{"formula": "Sb2STe2", "case": "sheet, +0.75% biaxial strain in its plane", "xc": "DFT (PBEsol)", "remark": "doubtful", "E_vac − E_CBM [eV]": 4.13}
{"formula": "Heusler Co₂FeGe", "sg": "Fm3̄m, no. 225", "measured": "saturation moment per atom = 1.39 μB (at 4.2 or 5 K)", "xc": "DFT (PBEsol)", "net magnetization [μB per atom]": 1.36}
{"formula": "BaSr₂Ru₃O₉", "sg": "P4/mmm, no. 123", "case": "+0.5% biaxial strain in the (100) plane", "xc": "DFT (PBEsol)", "remark": "doubtful", "average DOS within approximately ±0.4 eV of the Fermi level [states/eV per atom]": 0.592, "largest single-site spin moment (m_max) [Bohr magnetons]": 1.243, "strain-induced change in total energy [meV atom⁻¹]": 0.629}
{"formula": "Zn3P2", "sg": "Pn-3m", "xc": "DFT (PBEsol)", "average DOS within approximately ±0.2 eV of the Fermi level [states/eV per atom]": 0.130}
{"formula": "LiAg₂", "sg": "P6̄2m, no. 189", "case": "-1.2% uniaxial strain along [1-100]", "xc": "RPBE", "strain-induced change in total energy [meV atom⁻¹]": 0.590, "axial stress under uniaxial loading (tensile positive) [GPa]": -0.784}
{"formula": "CdI2-type magnesium diiodide", "case": "-1.6% biaxial strain in the (0001) plane", "xc": "r2SCAN+D3(BJ)", "wavenumber of the lowest-lying optical phonon at the Brillouin zone centre (negative if imaginary) [cm-1]": 67.49}
{"formula": "Ga₄HfO₈", "sg": "C2/m, no. 12", "xc": "MACE-MPA-0 (machine-learned potential)", "remark": "without LO-TO splitting", "ω_max(Γ) [cm-1]": 749}
{"formula": "Al₃As₂Sb", "sg": "P3m1, no. 156", "xc": "WC", "mean atomic volume [A^3/atom]": 24.9}
{"formula": "IrNiSi₄", "sg": "P4/mmm, no. 123", "xc": "DFT (PBEsol)", "wavenumber of the lowest-lying optical phonon at the Brillouin zone centre (negative if imaginary) [cm-1]": 130.0}
{"formula": "Be₄TeO₇", "sg": "F4̄3m, no. 216", "xc": "HSE06@PBE", "calculated E_g (direct) [eV]": 3.295}
{"formula": "TiNi₁₅Al₄", "sg": "P4/mmm, no. 123", "xc": "EAM (force field)", "mean atomic volume [A^3/atom]": 12.1}
{"formula": "Ca₄SbB₃O₁₀", "sg": "Cm, no. 8", "xc": "DFT (PBE)", "ρ_calc [g/cc]": 3.336, "average distance from each atom to its closest neighbor [angstrom]": 1.666, "cell parameter a [angstrom]": 8.125, "unit-cell edge length b [angstrom]": 16.30, "unit cell dimension c [angstrom]": 3.626, "∠(a, c) of the conventional cell [degrees]": 100.3}